DFT results

- zinc-blende SiC (3C, F-43m) with 3.7% Sb substitution on the Si sublattice (1.8×10²¹ dopants/cm³), host at its undoped r2SCAN lattice constants, with an ordered array of neutral impurities: DFT-r2SCAN (remark: the same calculation in HSE06 missed its lab check) SOC-induced change in the optical effective mass (undoped host, rigid-band approximation, same electron concentration) 0.0 %
- Ge (Fd-3m) with Te on 1.56% of the Ge sites (6.8×10²⁰ cm⁻³), periodic array of neutral dopants, at the undoped r2SCAN lattice, conduction band edge taken at L: DFT-r2SCAN (remark: the same calculation in HSE06 missed its lab check) SOC-induced change in the optical effective mass (undoped host, rigid-band approximation, same electron concentration) 0.0 %
- SiGe (F-43m) with In replacing 0.926% of the Ge atoms (2.2×10²⁰ cm⁻³), ordered alloy host at its undoped r2SCAN lattice constants, with a periodic neutral impurity array: DFT-r2SCAN (remark: the same calculation in HSE06 missed its lab check) spin-orbit-induced change in the Drude effective mass of the dopant-free host with the same number of holes in rigid bands 18 %
- SiGe (F-43m) with Al replacing 0.926% of the Ge atoms (2.2×10²⁰ cm⁻³), ordered alloy host at its undoped r2SCAN lattice constants, with a periodic neutral impurity array: DFT-r2SCAN (remark: the same calculation in HSE06 missed its lab check) spin-orbit-induced change in the Drude effective mass of the dopant-free host with the same number of holes in rigid bands 18 %